Simulation summary

BeSc3B3S(0001) surface in P3m1, #156
functional: r²SCAN
surface energy γ: 1.60 J m-2

yttrium sulfide(001) surface in P-4m2, #115
functional: r²SCAN
surface energy γ: 0.55 J m-2

GaO in Pnnm, (011) surface
functional: r²SCAN
surface energy γ: 1.04 J m-2

PbZrO3 in P21/c, (100) surface
functional: r²SCAN
surface energy γ: 0.05 J m-2

Hf2TiIr3Zn3 in Cmcm, (023) surface
functional: r²SCAN
surface energy γ: 1.87 J m-2

Pt2CoKO6(0001) surface in P-31m, #162, different surface termination, without spin polarization
functional: r2SCAN+U
remark: may be polar
surface energy γ: 0.85 J m-2

Sr6CoAl2Ta3O18 in Immm, (150) surface, no spin
functional: r2SCAN+rVV10
surface energy γ: 1.78 J m-2

NiReTaB2(001) surface in Imm2, #44, NSP calculation
functional: GGA-PBEsol
surface energy γ: 3.62 J m-2

Hf6Al6Ga6ScLa6Ca6SbO48(100) surface in P1, #1
functional: r²SCAN
remark: may be polar
surface energy γ: 1.38 J m-2

MoTi2Si(011) surface in Ama2, #40
functional: r²SCAN
surface energy γ: 2.09 J m-2

MgTiB4 in Pmmm, (101) surface
functional: r²SCAN
surface energy γ: 2.73 J m-2

HgCd2ZnSb4 in P21, (111) surface
functional: r²SCAN
surface energy γ: 0.35 J m-2